Simulation summary

At the r2SCAN + T-matrix and Boltzmann transport level, a rhodium-for-silicon substitution (Rh_Si) in 4H-silicon carbide (4H, hexagonal silicon site, +1 charge state, electron-phonon scattering neglected, isotropic average) (remark: this method missed its lab check on dopants that give free carriers; the defect's scattering is probably a little low) shows a lattice thermal conductivity κ_L (300 K, 1e17 defects/cm³) of 424 W/mK, a phonon thermal conductivity at 300 K and a defect density of 1 × 10¹⁸ cm⁻³ of 397 W/mK, a k_L (300 K, defect conc. 1e19 cm⁻³) of 314 W/mK and a κ_L at 300 K with 1 × 10²⁰ defects/cm³ of 173 W/mK.